Simulation summary

Compound	Case	Functional	Remark	Result
SnF4(001)	reaction Sn* + 4 F* + SiH4(g) → Sn vacancy + SnHF3(g) + SiH3F(g) at a top Sn atom (originally bonded to 6 F), 1.65 nm² cell	HSE06-D3(BJ)//r²SCAN+rVV10	r2SCAN+rVV10 missed its lab check on which materials etch	overall reaction energy per atom removed 2.98 eV
V adatom on free-standing bicrystalline graphene with a pentagon-heptagon tilt boundary, θ = 21.8°	-	HSE06+rVV10 on r²SCAN+rVV10 geometries	not checked against measurements; assumes that the spin changes freely	barrier to pass through the sheet from where it lands 5.19 eV